Computed values

compound & symmetry & case & observed & method & remark & computed E$_{g}$ [eV] \\
\hline
ZrV$_{5}$C$_{4}$ & P3m1, #156 & fixed ZrTi$_{5}$C$_{4}$ cell & - & r2SCAN & - & 0.00 \\
Rh2Al3 & P-3m1 & - & - & HSE12s & - & 0.00 \\
CdPb$_{4}$S$_{5}$ & I4/mmm, #139 & -2% strain applied along the [100] axis & - & HSE06 & - & 1.07 \\
Mn$_{6}$Te$_{5}$S & R3, #146 & +1.6% strain along [11$\bar{2}$0], no Poisson relaxation & - & HISS & - & 1.97 \\
Ba$_{2}$MnB$_{2}$O$_{6}$ & C2/m, #12 & AFM stacking of FM (110) layers & - & PBEsol & - & 2.14 \\
SrAg2GeS2Se2 & P1 & -3% biaxial strain in the (010) plane, other dimensions held & - & evGW@r2SCAN & - & 1.22 \\
Na$_{4}$AlGa$_{3}$O$_{8}$ & P1, #1 & - & - & evGW0@PBEsol & - & 5.84 \\
Rb$_{3}$MnO$_{4}$ & I$\bar{4}$2m, #121 & pressure: 1 GPa & - & HSE06 & - & 3.71 \\
Zr$_{3}$In$_{2}$Ga & P4/mmm, #123 & -2.25% strain along [100], no Poisson relaxation & - & PBEsol & - & 0.00 \\
InZnI$_{3}$ & C2/m, #12 & - & - & evGW0@r2SCAN & - & 4.30 \\
Rb$_{2}$Al$_{2}$PbSn & P4mm, #99 & shear strain of +2.25% between the [110] and [001] directions & - & HSE06 & - & 0.00 \\
Ba$_{2}$La$_{2}$O$_{5}$ & P2$_{1}$/c, #14 & -0.75% equibiaxial strain in (001) & - & PBE0 & doubtful: the step to a band edge, which was taken from another method's bands, may not hold here & 6.04 \\
CaIn & Pm$\bar{3}$m, #221 & - & - & v2-sregTM & - & 0.00 \\
FeB & Pnma, #62 & ferromagnetic order & FeB (Pnma): band gap = 0 eV (a metal, no gap) & PBEsol & - & 0.00 \\
NbSeBr$_{2}$ & C2, #5 & - & - & HSE06+D3 & - & 1.71 \\
In$_{2}$Al$_{4}$AsPSb$_{4}$ & Cm, #8 & - & - & r2SCAN0 & - & 1.16 \\